First-principles data

Crystal; Symmetry; Case; Theory; Result
HfNiGe2; Pmn21; +1.5% (100) biaxial strain; DFT (PBEsol); volume 16 A^3/atom
Nb2MoReSe8; P3m1; -2% (0001) biaxial strain; r²SCAN+rVV10; volume 21 A^3/atom
AgZrNO; P4/mmm; 10 GPa; DFT (r2SCAN); volume 12 A^3/atom
CoAgRu6; P2/m; -; MS0; "density of states within about 0.2 eV of the Fermi energy 0.886 states/eV per atom; spin polarization near EF -2.43 %; highest spin magnetic moment among all atomic sites 1.867 μ_B"
NiIr5; Cmmm; -; MS2; density of states within about 0.2 eV of the Fermi energy 1.262 states/eV per atom
LaCuGe; P-6m2; -; vdW-DF3-opt1; lowest q = 0 optical phonon frequency ν_opt (minus sign if imaginary) 95.58 cm⁻¹
ZnAsP; R3m; -; DFT (r2SCAN); calculated band-gap energy 0.0 eV
LiSb3O4Br2; Amm2; -; DFT (r2SCAN); volume 18 A^3/atom